DFT results

Task: estimate the r2SCAN meta-GGA result for monoclinic CuMgBeAlS4 [Pc].
Answer: electron DOS mass 0.93 m_0, valence-band DOS effective mass 9.07 m_0, minimum energy separation to the next conduction band for states near the CBM 0.05 eV, effective electron mass mn* in the direction of lowest mass 0.34 m_0, maximum directional electron effective mass 0.94 m_0 and magnitude of the exchange splitting of the conduction band edge 0.00 eV

Measurements on SiC (α, P63mc) find an electron mass of 0.6 m_e (averaged effective mass).
Q: What does r2SCAN meta-GGA give for 9R-silicon carbide [R3m]?
A: The electron DOS mass is 0.94 m_0, the valence-band DOS effective mass is 2.14 m_0, the minimum energy separation to the next conduction band for states near the CBM is 1.03 eV, the effective electron mass mn* in the direction of lowest mass is 0.33 m_0, the maximum directional electron effective mass is 0.50 m_0 and the magnitude of the exchange splitting of the conduction band edge is 0.00 eV.

Task: estimate the r²SCAN+rVV10 result for Ga3Al2O6(AsO4) [C2/m].
Answer: electron DOS mass 0.38 m_0, valence-band DOS effective mass 9.83 m_0, minimum energy separation to the next conduction band for states near the CBM 1.70 eV, effective electron mass mn* in the direction of lowest mass 0.37 m_0, maximum directional electron effective mass 0.40 m_0 and magnitude of the exchange splitting of the conduction band edge 0.00 eV

Q: What does r2SCAN meta-GGA give for LiBS2 [I-42d]?
A: The electron DOS mass is 0.43 m_0, the valence-band DOS effective mass is 0.53 m_0, the minimum energy separation to the next conduction band for states near the CBM is 2.35 eV, the effective electron mass mn* in the direction of lowest mass is 0.31 m_0, the maximum directional electron effective mass is 0.51 m_0 and the magnitude of the exchange splitting of the conduction band edge is 0.00 eV.

Q: What does r²SCAN+rVV10 give for TlHo3(AsO4)4 [P-4m2]?
A: The electron DOS mass is 0.48 m_0, the valence-band DOS effective mass is 6.53 m_0, the minimum energy separation to the next conduction band for states near the CBM is 2.72 eV, the effective electron mass mn* in the direction of lowest mass is 0.41 m_0, the maximum directional electron effective mass is 0.75 m_0 and the magnitude of the exchange splitting of the conduction band edge is 0.00 eV.

Task: estimate the r²SCAN+U, without spin-orbit coupling, at 300 K result for monoclinic Mg35Mn4GeO40 [C2/m].
Answer: electron DOS mass 9.00 m_0 and valence-band DOS effective mass 14.95 m_0

Task: estimate the r²SCAN+rVV10 result for monoclinic LiBiTiO4 [P2_1/c].
Answer: electron DOS mass 2.54 m_0, valence-band DOS effective mass 3.77 m_0, minimum energy separation to the next conduction band for states near the CBM 0.00 eV, effective electron mass mn* in the direction of lowest mass 0.68 m_0, magnitude of the exchange splitting of the conduction band edge 0.00 eV and energy separation to the next conduction band at the CBM 0.01 eV

Q: What does a calculation of effective masses (r²SCAN on HSE06's structure, without spin-orbit coupling) give for orthorhombic LiZn2BS4 [Pnma]?
A: The electron DOS mass is 0.91 m_0, the valence-band DOS effective mass is 2.26 m_0, the direction-averaged hole mass is 1.20 m_0, the minimum energy separation to the next conduction band for states near the CBM is 0.30 eV, the effective electron mass mn* in the direction of lowest mass is 0.43 m_0 and the maximum directional electron effective mass is 0.75 m_0.